Computed values

N_O in a-InGaZnO4 (cooling rate 3 K/ps), first shell of the O site before the defect is introduced: Ga at 1.84 Å, In at 2.06 and 2.12 Å | HSE06 hybrid DFT (remark: a learned potential made the glass; not checked against measurements, and a related check on crystals missed; a single hole may be bound too weakly; one site in one model) | effective two-electron correlation energy (U_eff) 0.25 eV
O interstitial defect in amorphous In2O3, at a site where it rests at charge 0 as a peroxide ion, with O bonded to In at 2.20 Å, In at 2.49 Å, In at 2.58 Å, In at 2.65 Å, and O bonded to In at 2.21 Å, In at 2.27 Å, In at 2.31 Å | HSE06 hybrid DFT (remark: a learned potential made the glass; not checked against measurements, and a related check on crystals missed; a single hole may be bound too weakly; one site in one model) | effective two-electron correlation energy (U_eff) -0.95 eV
amorphous indium gallium oxide (3:1 In:Ga) with one O replaced by N, mean across 5 sites, local environment of the replaced O: 3 × In + 1 × Ga | HSE06 hybrid DFT (remark: a learned potential made the glass; not checked against measurements, and a related check on crystals missed; a single hole may be bound too weakly) | effective two-electron correlation energy (U_eff) -0.60 eV
interstitial O2 molecule in a-InGaZnO of composition In:Ga:Zn = 1:3:2, site next to a void, relaxing at q = 0 to triplet O2 with no O–metal bonds | HSE06 hybrid DFT (remark: a learned potential made the glass; not checked against measurements, and a related check on crystals missed; one site in one model) | effective two-electron correlation energy (U_eff) 0.88 eV
interstitial H near the interface of nitrided SiO2 on the polar faces of 4H-SiC, 1.2 Å into the amorphous SiO2 from interface 2, the C face, (000-1), of 4H-SiC against nitrided SiO2, bonded to 1 N at charge +1, bonded to 1 O at charge -1 | HISS (remark: one site in one model; the H stays a proton, with its electrons on the stack's own atoms; its depth differs with its charge; the same calculation in HSE06 missed its lab check) | spacing of the (q/q−1) and (q+1/q) charge transition levels, U_eff = ε(q/q−1) − ε(q+1/q), at q = 0 -0.36 eV
nitrogen substituting for oxygen in amorphous indium gallium zinc oxide (In:Ga:Zn = 2:1:3), where the removed O had bonds to Ga (1.86 Å), Zn (1.99 and 2.07 Å) and In (2.24 Å) | HSE06 (relaxed in HSE06) (remark: a learned potential made the glass; not checked against measurements, and a related check on crystals missed; one site in one model) | effective two-electron correlation energy (U_eff) -0.58 eV
an O vacancy near the interface of amorphous Al2O3 on bixbyite In2O3(001), 0.0 Å into the bixbyite In2O3 from interface 1, at a site bonded to 1 Al + 2 In | TASK (remark: one site in one model; not converged with the cell's size; the same calculation in HSE06 missed its lab check) | spacing of the (q/q−1) and (q+1/q) charge transition levels, U_eff = ε(q/q−1) − ε(q+1/q), at q = +1 -0.73 eV
V_O near the a-HfO2/a-In2O3 interface, distance to interface 2 = 0.5 Å, in a-In2O3, nearest neighbors 1 × Hf, 2 × In | HISS (remark: one site in one model; a nearby site is lower; a lower state of another sort isn't counted; not converged with the cell's size; a lower structure may be missing; the same calculation in HSE06 missed its lab check) | spacing of the (q/q−1) and (q+1/q) charge transition levels, U_eff = ε(q/q−1) − ε(q+1/q), at q = +1 -0.83 eV
nitrogen substituting for oxygen in amorphous indium gallium zinc oxide (In:Ga:Zn = 5:1:3), O site with d(O–Ga) = 1.88 Å and d(O–In) = 2.16, 2.18, 2.23 Å in the defect-free cell | r2SCAN meta-GGA (remark: a learned potential made the glass; not checked against measurements, and a related check on crystals missed; a single hole may be bound too weakly; one site in one model) | effective two-electron correlation energy (U_eff) 0.30 eV
interstitial O in amorphous In-Ga oxide (In:Ga = 1:5), at a site where it rests at charge 0 as a peroxide ion, with O bonded to Ga at 2.00 Å, Ga at 2.02 Å, and O bonded to Ga at 1.86 Å, In at 2.52 Å | HSE06 (relaxed in HSE06) (remark: a learned potential made the glass; not checked against measurements, and a related check on crystals missed; one site in one model) | effective two-electron correlation energy (U_eff) -1.02 eV
interstitial O2 molecule in a-InGaZnO of composition In:Ga:Zn = 1:4:1, at a site beside a void where it rests at charge 0 as a triplet O2 molecule, with O bonded to Zn at 2.37 Å, and O bonded to Zn at 2.50 Å | r2SCAN meta-GGA (remark: a learned potential made the glass; not checked against measurements, and a related check on crystals missed; one site in one model) | effective two-electron correlation energy (U_eff) 0.59 eV
interstitial O in amorphous Ga2O3, at a site where it rests at charge 0 as a peroxide ion, with O bonded to Ga at 1.86 Å, Ga at 2.16 Å, and O bonded to Ga at 1.90 Å, Ga at 2.16 Å | HISS (remark: a learned potential made the glass; not checked against measurements, and a related check on crystals missed; a single hole may be bound too weakly; one site in one model) | effective two-electron correlation energy (U_eff) -1.60 eV